When one adsorbed Ir atom on the bare (100) surface of TiN is calculated with r2SCAN+rVV10, the nearest-neighbor N distance at the lowest-energy site is 1.96 angstrom, the adsorption height at the most stable site, measured from the clean surface's topmost atom is 1.71 angstrom, the Bader charge q in the most favorable site is -0.69 e and the absolute Hirshfeld spin moment of the adatom at its most stable site is 0.69 Bohr magnetons.
When Ga–P bond cleavage in GaCl2(H2O)-PH2 (a cluster model of GaP) by HBr in aqueous solution (with 3 extra waters treated explicitly, 1 mol L⁻¹ preassembled etchant, metal first coordinates the incoming group) is calculated with ωB97M-V/SMD//B3LYP-D4 (remark: this method missed its lab check; the metal has fewer neighbors than in many solids, so may react far more easily than its film; the metal may hold too few waters; ωB97M-V's barriers on metals are below measured ones), the electronic part (gas phase) of the Gibbs activation barrier at 25 °C is -93.5 kJ mol⁻¹, the continuum solvation component of the Gibbs free energy barrier at 25 °C is 90.5 kJ mol⁻¹, the zero-point energy contribution to the Gibbs free energy of activation at 25 °C is -6.4 kJ mol⁻¹, the thermal enthalpy contribution to ΔG‡ at 25 °C is 1.7 kJ mol⁻¹ and the contribution of the entropy of activation to ΔG‡ at 25 °C (−TΔS‡) is 50.7 kJ mol⁻¹.
We ran TASK on r2SCAN geometries on crystalline InP (F-43m) containing 6.25 C_In impurities per hundred In sites (1.2×10²¹ cm⁻³) (periodic array of neutral dopants, at the undoped r2SCAN+rVV10 lattice, site symmetry 3m, no spin-orbit coupling) (remark: not checked against measurements; another form is close in energy, and other methods may prefer it) and found that its total magnetization per dopant atom is 1 Bohr magnetons, its local magnetization on C is 0.36 Bohr magnetons and its magnetic moment on the ligands of C is 0.00 Bohr magnetons.
We ran RPBE//rev-vdW-DF2 on CHCHCHCC* on the Si-terminated hexagonal MoSi2(10-11) surface (remark: the same calculation in rev-vdW-DF2 missed its lab check) and found that its formation energy w.r.t. CH4(g) + H2(g) is 7.25 eV.
When the second reaction intermediate for Si–N bond cleavage by HF in the silicon nitride cluster model SiF3-NH2 in aqueous solution (3 further explicit waters, etchant at 1 mol/L, associative path; at this point: adduct) is calculated with ωB97M-V/SMD//B3LYP-D4, the Wiberg bond order between the central Si and the leaving N is 0.49, the net atomic charge of the silicon centre from intrinsic atomic orbitals is 2.07 e and the IAO-derived partial atomic charge on the N being displaced is -0.79 e.
When gaseous SeMe(CF3) (name: methyl(trifluoromethyl)selenium) is calculated with B2GP-PLYP-D3(BJ)//ωB97X-D3(BJ), the VIE is 9.44 eV.
When an O atom (neighbours Ga at 1.81 Å (which has 4 O), Ga at 1.84 Å (4 O), Ga at 2.01 Å (5 O); 2.26 Å from the defect) at an O vacancy holding one H (charge +1; as H on metal; the missing O was bonded to 3 Ga; nearest metals Ga at 1.8 Å, Ga at 2.0 Å, Ga at 2.1 Å, Ga at 2.8 Å and Ga at 3.4 Å) in amorphous In-Ga-Zn oxide (In:Ga:Zn = 1:4:1) is calculated with r2SCAN (remark: not checked against measurements; a learned potential made the glass; without the cell's charged background, about 0.2 eV higher per unit of positive charge; with the core hole its sign may differ), the O 1s BE shift (initial state only) vs. mean O BE of the defect-free film is 0.43 eV and the initial-state O 1s core-level binding energy shift relative to the same atom in the defect-free structure is 0.85 eV.
We ran HSE06 ΔSCF on an O atom (bonded to 3 Al at 1.77 to 1.80 Å; 4.7 Å from the defect's centre; 3.4 Å into the amorphous Al2O3 from the interface) at an O vacancy (charge 0; 5.2 Å into the amorphous Al2O3 from the interface) in a stack of bilayer of a-ZrO2 on top of a-Al2O3 (remark: atoms' shifts narrowly missed their lab check; one small model of the interface; includes this model's interface dipole) and found that its O 1s binding energy shift relative to the average inside the defect-free amorphous ZrO2 is 0.74 eV.
We ran ωB97M-V//ωB97X-D3(BJ) on the gas-phase ion-pair formation e⁻ + InBr3(py) → InBr3⁻ + pyridine⁺ + e⁻ (py: pyridine) (remark: not checked against measurements) and found that its 0 K thermochemical limit for the reaction is 8.02 eV.
We ran r2SCAN on the Σ9 (221) symmetric tilt grain boundary about the [1-10] axis in CsCl-type NiAl with S in place of Al (number of solute atoms per unit GB area = 4.06 nm⁻²) (remark: a lower structure may exist; the solute changed the boundary's structure) and found that its minimum S–Ni separation is 2.20 angstrom, its minimum S–Al separation is 2.53 angstrom, its net Bader charge of the S solute atom is -1.07 e and its normal expansion relative to the clean grain boundary is -0.07 angstrom.
When the reaction P (adatom) + Si (top layer) → P (top layer) + Si (adatom) (incorporation of an adatom) on clean Si(001)-(2×1) surface, εxx = εyy = −3.0% (in-plane supercell area 2.22 nm²) is calculated with r2SCAN+rVV10 (remark: not checked against measurements), the E_inc (negative = favorable) is -0.50 eV.
We ran r2SCAN+rVV10 on scandium-doped wurtzite GaN (33.3% of cation sites) (biaxially strained (0%) (0001) film, single Ga32Sc16N48 SQS, coherent polarization reversal through the layered hexagonal phase) (remark: this method missed its lab check; real films switch at far lower fields) and found that its intrinsic coercive field from max. dE/dP along the path, forward switching is 25.7 MV/cm and its intrinsic coercive field from the maximum slope of the switching path, backward is 25.7 MV/cm.
We ran LAK on r2SCAN geometries on a Ga atom (bonded to 4 O and 1 H; to 5 O without the defect; 1.94 Å from the defect) at an O vacancy holding one H (charge +1; as H on metal; the missing O was bonded to 2 Ga and 1 Zn; nearest metals Ga at 1.9 Å, Ga at 2.0 Å, Ga at 3.2 Å, Ga at 3.3 Å and Zn at 3.5 Å) in amorphous Ga-Zn oxide (Ga:Zn = 5:1) (remark: such values missed their lab check; a learned potential made the glass) and found that its ⁷¹Ga C_Q is -22.7 MHz.
We ran r2SCAN+rVV10 on a freestanding HfO2 membrane with (100) faces and 6 cation layers, derived from the monoclinic P21/c polymorph (uncapped, biaxial strain: -3%) (remark: not checked against measurements) and found that its ⟨d_bond⟩ in cation layer 1 from the surface (both faces averaged) is 2.070 angstrom, its ⟨d_bond⟩ in cation layer 2 from the surface (both faces averaged) is 2.105 angstrom and its ⟨d_bond⟩ in cation layer 3 from the surface (both faces averaged) is 2.109 angstrom.
We ran B3LYP-D4/C-PCM with 12 explicit outer waters on La(HO2)2(H2O)5⁺ (aq) (tricapped trigonal prismatic, singlet, ligand bound by 2 O and 2 OH, protonated at coordinated O ×2; ligand, in any protonation state: peroxide) and found that its mean La–O_ligand bond distance is 2.480 angstrom, its mean bond length from La to the ligand's OH is 2.640 Å, its mean La–O(H2O) bond length is 2.689 angstrom, its total number of HBs donated to the outer solvating waters is 11 and its H-bond count with outer waters (solute as acceptor) is 6.
When a freestanding (111) thin film (t = 4.07 nm) of cubic platinum (space group Fm-3m, no. 225) (18-layer slab) is calculated with PBEsol, the DOS at EF is 2.08 states/(eV atom).
When a single water molecule incorporated molecularly or as two hydroxyl groups in amorphous indium gallium zinc oxide (In:Ga:Zn = 4:1:1) (mean over sites beside voids, Fermi level at the conduction band minimum, against water vapour) is calculated with HSE06 (relaxed in HSE06) (remark: a learned potential made the glass; not checked against measurements, and a related check on crystals missed; without dispersion), the formation energy (charge 0, as two hydroxyls) is -1.14 eV and the formation energy (charge 0, as a whole molecule) is -0.48 eV.
When the reaction O-H* + SiH4 → O-SiH3* + H2 on amorphous Al2O3 with 7.2 OH per nm² (1.11 nm² cell) is calculated with ωB97M-V//r2SCAN+rVV10 (remark: r2SCAN+rVV10 missed its lab check on barriers; a higher saddle may lie on the way; an unconfirmed saddle; one patch of a glass that a learned potential made; other bonds change too; the slab has a lower form), the apparent activation energy relative to the separated reactants is 0.55 eV.
When the reaction MoO2(acac)2 → MoO2(acac)* + acac* (MoO2(acac)2 = bis(acetylacetonato)dioxomolybdenum) on amorphous TiO2 with 4.1 OH per nm² (1.46 nm² cell, gas at 10 Pa) is calculated with transition-state theory on ωB97M-V//r2SCAN+rVV10 (remark: r2SCAN+rVV10 missed its lab check on sticking probabilities; a higher saddle may lie on the way; a lower, reacted state exists; an unconfirmed saddle; an upper limit; one patch of a glass that a learned potential made), the activation energy for reaction out of the adsorbed state from the Arrhenius equation at 250 °C is 0.67 eV, the decadic logarithm of the rate coefficient in s⁻¹ for reaction out of the adsorbed state at 250 °C is 5.6, the log10(k_−1/s⁻¹) for the reverse step at 250 °C is 2.9 and the log10(forward TOF / s⁻¹) at 250 °C, without the back reaction is 4.0.
We ran r2SCAN+rVV10//rev-vdW-DF2 on an orthorhombic dinickel silicide(111) slab (space group Pnma, no. 62) (outer planes as cut: Ni/Si/Si/Ni2 at depths of 0.0/0.6/0.8/1.0 Å, axes: 5.0 × 3.7 × 7.0 Å) (remark: not checked against measurements) and found that its γ_surf (at mid-range chemical potentials) is 2.41 J/m².
We ran r2SCAN+rVV10 on (Y,Ta)-codoped Hf0.5Zr0.5O2 in the non-polar Pbcn phase, with Y on 3.12% and Ta on 3.12% of cation sites (stress-free, Hf15Zr15YTaO64 SQS supercell, one configuration) and found that its crystal volume per cation-sublattice site is 36.72 Å^3.
We ran HSE06 ΔSCF on r2SCAN+rVV10 geometries on a C atom (in C2H5O; bonded to 3 H and C) of reacted Si(OEt)4 (split into C6H15O3Si (on O) and C2H5O (on Si)) on dried a-SiO2 with strained, exposed Si atoms and 1.4 free OH groups per nm² (adsorption density 0.69 nm⁻²) (remark: not checked against measurements; one small patch, and a learned potential made the glass; the surface is metastable, as it has a lower form; other products may be lower) and found that its core-level C 1s binding-energy shift (relative to C bonded to 3 H and C in gaseous Si(OEt)4) is 0.20 eV.
When an O atom (bonded to 2 Ga and 1 Zn; 2.75 Å from the defect) at an O vacancy (charge 0; the missing O was bonded to 1 In, 2 Ga and 1 Zn; nearest metals Ga at 1.6 Å, In at 1.7 Å, Ga at 2.5 Å, Zn at 2.6 Å and In at 3.8 Å) in In-Ga-Zn oxide (amorphous, 1:2:1 metal atomic ratio) is calculated with r2SCAN (remark: such values missed their lab check; a learned potential made the glass), the ¹⁷O quadrupole coupling C_Q (eQV_zz/h) is 4.95 MHz and the asymmetry parameter of the nuclear quadrupole interaction is 0.44.
When V_N in indium mononitride (q = +3, defect density 1×10²⁰ cm⁻³, RTA at 300 K, without phonon-carrier scattering) is calculated with PBEsol (partly with r2SCAN force constants) + T-matrix and Boltzmann transport (remark: the same calculation in r2SCAN missed its lab check on dopants that give free carriers; the defect's scattering is probably a little low; the host's gap nearly or wholly closes in this functional; a lower structure may have been missed; this charge state may not be the stable one), the phonon frequency at 50% thermal conductivity accumulation is 1.5 THz and the MFP below which phonons contribute 50% of the lattice thermal conductivity is 120 nm.
When the reaction Ga(NMe2)* + F* + Ga(NMe2)3(g) → Ga(NMe2)2* + GaF(NMe2)2(g) at a top Ga atom (originally bonded to 3 F and 2 O) on β-Ga2O3(010) slab with a fluorinated surface holding 11.6 F per nm² (1.37 nm² slab cell) is calculated with r2SCAN+rVV10 (remark: not checked against measurements; a state may be metastable; the surface is metastable, as it has a lower form), the ΔE of ligand uptake is -0.25 eV.
When the point defect Pd_{Mo} in cubic molybdenum (space group Im-3m, no. 229) is calculated with PBEsol + defect scattering theory, the specific residual resistivity (dilute limit) is 6.69 μΩ cm per at.%.
We ran PBE0-D3(BJ)/SMD//B3LYP-D4 on the aqueous cleavage of the Ga-O bond of Ga(OH)2(H2O)-OIn(OH)2(H2O) (a cluster model of an oxide of In, Ga, Zn or Sn, such as IGZO or ITO) by H3PO4 (3 further explicit waters, etchant at 1 mol/L, a path on which the metal first binds the new group) (remark: this method missed its lab check; includes the metal's uptake of water; the metal may hold too few waters; forms with a further bridge, which can be much lower, were left out) and found that its ΔGRC relative to isolated reactants (T = 25 °C) is -64.0 kJ mol⁻¹, its free energy of TS1 (Ga–O formation with H transfer) relative to the isolated reactants at 25 °C is -46.6 kJ mol⁻¹, its Gibbs energy with respect to the infinitely separated reactants of the intermediate with the bond intact and a new group other than water coordinated to the metal at 25 °C is -83.5 kJ mol⁻¹, its ΔG(isolated reactants → transition state 2) for cleavage of the Ga–O bond at 25 °C is -32.4 kJ mol⁻¹ and its Gibbs energy ΔG of the post-reactive complex relative to the reactants at infinite separation (25 °C) is -69.4 kJ mol⁻¹.
We ran harmonic transition-state theory on optB88-vdW//rev-vdW-DF2 on loss of a C atom from CH2C* to the Ru(10-11) surface, leaving CH2* + C* (remark: the same calculation in rev-vdW-DF2 missed its lab check on barriers) and found that its lg(k_fwd/s⁻¹) at 200 °C is 1.5, its lg(k_fwd/s⁻¹) at 300 °C is 3.6, its lg(k_fwd/s⁻¹) at 400 °C is 5.1 and its common logarithm of the rate constant of the back reaction in s⁻¹ per site, at 300 °C and unit coverages is 0.2.
We ran RPBE on rescaled PBEsol geometries on cleavage through a sheet of Sb on Co sites in the (0001) plane of Co (space group P63/mmc) (4.78 Sb per nm² or 1 per 4 primitive cells of the plane, neutral cell, cut between atomic planes 1.98 Å apart) (remark: the same calculation in PBEsol missed its lab check) and found that its change in relaxed work of separation per Sb atom (bulk-to-surface segregation energy, negative if embrittling) is -2.15 eV and its relative change in relaxed work of separation with respect to the pure crystal is -41.4 %.
We ran HSE06 on r2SCAN geometries on a Ga atom (bonded to 4 O; 2.45 Å from the defect) at interstitial H (charge -1; as a hydroxyl; nearest metals Ga at 2.4 Å, Ga at 2.5 Å, Zn at 2.5 Å, Ga at 2.8 Å and In at 2.8 Å) in a-InGaZnO4 (cooling rate 3 K/ps) (remark: such values missed their lab check; a learned potential made the glass; the structure isn't a minimum in HSE06; metals trap two of the electrons, and in HSE06 such forms are almost never as stable as charge +1; includes a lasting rearrangement of the glass; the sign means little, as η is near 1) and found that its ⁷¹Ga C_Q is 25.3 MHz.
When a surface Si atom (bonded to 3 Si, and to Cl of the adsorbate; 0.5 Å below the adsorbate-free surface's top heavy atom) beside intact adsorbed SiMe3Cl on p(2×2) asymmetric-dimer reconstruction of clean Si(100) (adsorption density 0.85 nm⁻²) is calculated with HSE06 ΔSCF on r2SCAN+rVV10 geometries (remark: its lab check passed, but had no case like this; at best metastable, as a reacted form is lower), the EB(Si 2p3/2) (adsorbate-free surface E_vac = 0, calibrated to one experimental line) is 105.21 eV and the Si 2p3/2 binding energy shift relative to the substrate peak is 0.91 eV.
We ran PBE0-D3(BJ)//ωB97X-D3(BJ) on dissociative electron attachment to gas-phase CF3COF yielding F⁻ and CF2CFO (parent molecule: trifluoroacetyl fluoride) (remark: not checked against measurements) and found that its 0 K thermochemical limit for the reaction is 1.49 eV.